First-principles data

Li3SbS4 (P-43m) was studied in r2SCAN, where its bulk modulus B equals 10 GPa.
Within r²SCAN+rVV10, trigonal Rb2Ni4O8(CO3) (P3m1) is found to have a maximum local magnetic moment of 0.67 Bohr magnetons, a μ_0M_s of 0.07 T, an absolute spin polarisation at the Fermi level of 40 % and a min(E_non-FM) − EFM of 24 meV per magnetic atom.